Computed values

With DFT (r2SCAN), we obtain for the (021) surface of Mn5Ir intermetallic [Cmmm, no. 65] a surface energy of 1.97 J m-2.
With DFT (r2SCAN), we obtain for the (210) surface of PdZnIn intermetallic [Pnma, no. 62] a surface energy of 0.97 J m-2.
Calculations on Zr18Ta18C27O [C2/m, no. 12] (nonmagnetic calculation) with DFT (r2SCAN) yield an atomic volume of 13.4 Å³ per atom.
With DFT (r2SCAN), we obtain for Ga5P3Te3 (010) [Pc, no. 7] (remark: on (010), next to Ga and Te) a dissociative adsorption barrier of gas-phase H2 (r2SCAN) of 0.767 eV, a transition-state energy E_TS for dissociative adsorption of H2 (r²SCAN) of 0.77 eV and a r²SCAN co-adsorption energy of adjacent H2 fragments of -0.06 eV.
With DFT (r2SCAN), we obtain for Hf4C3O [Pm] (no spin) an atomic volume of 12.3 Å³ per atom.
Calculations on Ga5As3Te3 [Pc, no. 7] with hybrid DFT (HSE06) yield a calculated electronic band gap of 0.67 eV.
Calculations on ScSb3Te6 (0001) [R-3m, no. 166] with r2SCAN+rVV10 yield a CBM depth below vacuum (semi-local functional) of 4.49 eV and a semilocal ionization energy of 5.19 eV.
Calculations on AgMgGaTe3 [Cc] with hybrid DFT (HSE06) yield a calculated electronic band gap of 1.63 eV.
With DFT (r2SCAN), we obtain for a dilute Al solute in Ta2GaN [P63/mmc] a solution energy of Al on the N site of 5.07 eV, a heat of solution of aluminum on the nitrogen sublattice at the solubility limit of 6.16 eV and a change in supercell volume on replacing one nitrogen atom with aluminum of 13.6 Å³.
Calculations on Sc3Cu2Ga intermetallic [P-3m1, no. 164] with r2SCAN+rVV10 yield a compression modulus of 95 GPa.
Calculations on Li3CoMn2O6 (lithium cobalt manganese oxide) [C2, no. 5] with DFT (r2SCAN) yield a shear modulus G of 73 GPa and a modulus of elasticity of 184 GPa.
Calculations on the (102) surface of V4MoMn intermetallic [P4/mmm, no. 123] with DFT (r2SCAN) yield a surface energy of 2.66 J m-2.